First-principles data

[GGA-PBEsol] intermetallic Sc4IrPt2Zn [R-3m], zirconium dopant on a scandium site (8-fold site), 1/16 substitution: ΔE_sub = 0.57 eV
[MACE-MPA-0 (machine-learned potential)] intermetallic Zr2Ta2Rh [I4/mmm]: enthalpy of formation = -0.33 eV/atom
[r²SCAN] IrNiO4 [I41md], (110) surface, 4.4 Å film (remark: doubtful: the cell isn't fully relaxed): CBM depth below vacuum = 6.18 eV
[r2SCAN+rVV10] PtSSe [R-3m], rhodium dopant on a platinum site, 1/8 substitution (remark: doubtful: it includes the strain energy of another functional's geometry): ΔE_sub = -0.17 eV
[r2SCAN+SOC] yttrium platinum germanide (YPt2Ge) [Pnma], (001)-oriented surface, film 8.3 angstroms in thickness: work function = 3.71 eV
[HSE] Ca3Mg4Sc [P4/mmm], Na substituting for Ca (next to 5 Ca, 8 Mg and 1 Sc), 1 in 12 (remark: doubtful: it includes the strain energy of another functional's geometry): ΔE_sub = 0.53 eV
[GGA-PBEsol] rubidium lanthanum bismuth sulfide (Rb2LaBiS4) [P2/m], neutral sulfur vacancy (next to 2 Bi and 1 La), supercell size: 32 atoms, reference: pure elements: ΔEf = 2.74 eV
[r²SCAN] TaMo5 [P-3m1], (10-10) surface, 11.6 Å film: surface energy = 3.22 J/m²